compound, case, method, remark, ²H quadrupole coupling constant C_Q [MHz], electric field gradient asymmetry parameter
amorphous InGaZnO₄ generated with a cooling rate of 270 K/ps, "H atom (neighbours Zn at 1.59 Å (which has 3 O), In at 2.08 Å (5 O); nearest O at 2.71 and 2.75 Å) at an O vacancy holding two H (charge 0; as two H on metals; the missing O was bonded to 2 In and 2 Zn; nearest metals Zn at 1.8 Å, Zn at 2.0 Å, In at 2.2 Å, Ga at 3.4 Å and Ga at 3.5 Å)", HSE06 on r2SCAN geometries, "such values missed their lab check, which had only other elements; a learned potential made the glass; includes a lasting rearrangement of the glass", 0.064, 0.23